Compound	System	Functional	Remark	Zn 1s BE shift (initial state only) vs. mean Zn BE of the defect-free film [eV]
amorphous InGaZnO4 (cooled at 270 K/ps)	Zn atom (neighbours O at 1.92, 1.97, 1.97 and 1.97 Å; nearest metal Zn at 2.98 Å), defect-free, quenched sample 2	r2SCAN meta-GGA	not checked against measurements; a learned potential made the glass	-0.43